Calculated properties

- CuAu-type In0.5Ga0.5As: DFT-r2SCAN elastic Debye temperature 289.9 K
- AgTlS (Pnma, no. 62): AM05 mean electron effective mass 0.33 electron masses
- MoCr3 (Cmmm, no. 65), uniaxial strain ∥ [010]: +3%: DFT-r2SCAN calculated band gap 0.00 eV
- WMoSe2Te2 (P3m1, no. 156), (0001)-plane biaxial strain: +2.25%, cell clamped out of plane: rVV10 calculated band gap 0.21 eV
- BaSrZrSnO6 (F-43m), +1.5% uniaxial strain along [001]: rigid-ion Morse (force field) energy relative to the unstrained cell 2.599 meV/atom, uniaxial stress, positive in tension 3.830 GPa
- CdZnGe (P-6m2, no. 187), P = 8 GPa: DFT-PBE lattice constant a 4.618 Å, lattice constant c 8.565 Å, density 7.885 g/cm³, mean distance to the nearest neighbour 2.728 Å, mean distance from the Ge site to its first shell of neighbours 2.855 Å
- PtNi3 (Pmmm, no. 47): MS2 net magnetic moment 0.69 μB per atom [experimental value: Ni0.75Pt0.25 (alloy): saturation moment per atom = 0.44 μB]
- FePd (P63/mmc, no. 194), [1-100], [0001] shear strain component = +3.6%: DFT-PBEsol density of states within about 0.2 eV of the Fermi level 0.785 states/eV per atom, mean Fermi velocity 3.637 10⁵ m/s, spin polarisation near the Fermi level -63.76 %, largest spin moment on one atom 2.841 μB, energy relative to the unstrained cell 3.522 meV/atom, shear stress 2.379 GPa [experimental value: unstrained FePd (CuAuI type, P4/mmm): ordered moment = 2.85 μB (for Fe)]